Calculated properties

reaction Al(dmap)I* → Al(dmap)* + I* on Al-terminated Ni2Al3(10-11), dmap: 1-dimethylamino-2-propoxide by RPBE//rev-vdW-DF2 (remark: this method puts whole depositions too far uphill) => surface reaction energy ΔE, each adsorbate in its own cell -0.23 eV
amorphous In-Zn oxide (In:Zn = 1:5), Zn atom (bonded to 4 O; 2.37 Å from the defect) at interstitial H (charge -1; as a hydroxyl; nearest metals Zn at 2.4 Å, Zn at 2.4 Å, Zn at 2.7 Å, Zn at 2.7 Å and Zn at 3.0 Å) by DFT-r2SCAN (remark: such values missed their lab check; a learned potential made the glass; it may ionize in a larger cell; metals trap two of the electrons, and in HSE06 such forms are almost never as stable as charge +1; includes a lasting rearrangement of the glass) => ⁶⁷Zn quadrupole coupling constant (C_Q) -11.9 MHz, quadrupolar asymmetry 0.26
α-quartz SiO2(0001) with 9.7 geminal silanols per nm² after addition of 0.7 HF per nm², recoil ejection of H2O from the surface, H2O kicked as a whole along the outward surface normal, no covalent bonds to the surface, O 0.68 Å below the highest atom, 1.44 nm² cell, 0 K by DFT-r2SCAN => pre-kick mean O-H bond length in the group 0.96 Å, O-H distance at its nearest contact with the surface (before the kick) 1.71 Å, net Bader (AIM) charge on the group in the pre-recoil state 0.02 e, initial Bader charge of the O recoil atom -1.30 e
gas-phase ion-pair formation e⁻ + SnH3(NHtBu) → SnH2(NHtBu)⁺ + H⁻ + e⁻ by CCSD(T)//ωB97X-D3(BJ) (remark: not checked against measurements) => 0 K thermochemical limit for the reaction 8.87 eV
wurtzite AlN (P63mc), Ge on Al's site next to Si on Al's site, charge -2, atom: Ge with 3 N at 2.10 to 2.51 Å and 2 Al at 2.68 Å, part of the defect by HSE06 ΔSCF on r2SCAN geometries (remark: such values missed their lab check) => Ge 2p core-level shift with respect to Ge_Al in the +1 charge state -4.73 eV
bare Rh(111) surface, ordered monolayer of the alkyne C20H38 (R-C≡CH → RCC* + ½ H2, R = octadecyl), surface density 4.02 molecules per nm², 1 in each cell by rev-vdW-DF2 (remark: this kind of calculation missed its lab check; such changes were mostly too negative) => work function shift relative to the uncoated surface -1.49 eV
(001)-oriented polar orthorhombic HfO2 (space group Pca2_1) between short-circuited (0001)-oriented hafnium electrodes, single-domain film of 8 cation planes, atomically sharp contacts to hcp hafnium strained to match it, polarization with respect to the cubic fluorite phase by RPBE on r2SCAN+rVV10 geometries (remark: the same calculation in r2SCAN+rVV10 missed its lab check; the electrode is strained by up to 5.6%; includes any change in the interface's bonding) => electron barrier change ΔΦ_n upon polarization switching (away from the electrode minus toward it) -0.61 eV
amorphous indium-zinc oxide (1:1 In:Zn), In atom (bonded to 5 O; 2.77 Å from the defect) at an O vacancy (charge +2; the missing O was bonded to 4 In; nearest metals In at 2.3 Å, In at 2.5 Å, In at 2.7 Å, In at 2.8 Å and Zn at 3.1 Å) by DFT-r2SCAN (remark: not checked against measurements; a learned potential made the glass; includes a lasting rearrangement of the glass; without the cell's charged background, about 0.2 eV higher per unit of positive charge; with the core hole its sign may differ) => initial-state In 1s core-level binding energy shift relative to the In average in the defect-free film 0.32 eV, In 1s binding energy shift in the initial-state approximation, relative to the same atom without the defect 0.38 eV
zinc-blende carborundum, Mg(Si), S = 1/2 defect in 3C, Q = -1, ~C_3v by r2SCAN on HSE06 geometries => summed spin population Σρ(C) 0.93 electrons, summed spin population Σρ(Mg) 0.05 electrons, summed spin population Σρ(Si) 0.02 electrons
monoclinic zirconium(IV) oxide (P21/c, monoclinic), nearest-neighbor Hf(Zr)–Ge(Zr) pair, defect charge of 0 by DFT-r2SCAN => net Bader charge of one oxygen atom located 1.2 Å from the centre of the defect -1.30 e, net Bader charge of one oxygen atom located 1.3 Å from the centre of the defect -1.30 e, net Bader charge of one oxygen atom located 2.4 Å from the centre of the defect -1.30 e, net Bader charge of one oxygen atom located 2.5 Å from the centre of the defect -1.32 e, net Bader charge of one oxygen atom located 2.6 Å from the centre of the defect -1.36 e, net Bader charge of one oxygen atom located 2.7 Å from the centre of the defect -1.33 e
(2×1)-reconstructed Si0.5Ge0.5(100) surface with each dimer atom terminated by one hydrogen atom, etch step (*Ge)2(*SiH)Ge• + COF2(g) → (*Ge)2(*SiH)GeF + COF(g) (the dangling bond taking F from COF2), lateral cell size: 1.22 nm² by rev-vdW-DF2//r2SCAN+rVV10 (remark: r2SCAN+rVV10 missed its lab check on barriers; one random arrangement of the alloy; semilocal DFT tends to lower or remove radicals' barriers) => activation barrier relative to the adsorbed reactants 1.03 eV, ΔE‡ measured from the separated reactants 0.83 eV, transition-state energy relative to the adsorbed products 0.60 eV, overall activation energy (maximum energy rise from any state to any later state, desorption included) 1.03 eV
N-decorated Σ19 (116)/[1-10] STGB in BCC W, interstitial occupancy, solute areal density of 1.62×10¹⁴ cm⁻² by DFT-r2SCAN => minimum N-W distance 2.05 Å, N solute Bader net charge -1.53 e, segregation-induced normal expansion of the grain boundary, relative to the undecorated boundary 0.04 Å